DFT results

| Crystal | Case | Functional | Result |
|---|---|---|---|
| gaseous ClO2F | name: fluorodioxochlorine | ωB97X-D3(BJ) | Cl Hirshfeld charge 0.60 e; Hirshfeld charge on each O atom -0.22 e; F Hirshfeld charge -0.16 e |
| gaseous ClO2⁺ | singlet, cation of: chlorine dioxide | ωB97X-D3(BJ) | Cl Hirshfeld charge 0.89 e; Hirshfeld charge on each O atom 0.06 e |
| gaseous ClO3⁺ | singlet, cation of: chlorine trioxide | ωB97X-D3(BJ) | Cl Hirshfeld charge 0.89 e; Hirshfeld charge on each O atom 0.04 e |
| gaseous ClO3F | name: fluorotrioxochlorine | ωB97X-D3(BJ) | Cl Hirshfeld charge 0.67 e; Hirshfeld charge on each O atom -0.20 e; F Hirshfeld charge -0.08 e |